Computed values

Compound, Symmetry, System, Method, Remark, Highest-frequency Γ mode without LO–TO splitting [1/cm]
OsO4, I-42m, at 2 GPa, LDA, without LO-TO splitting, 1016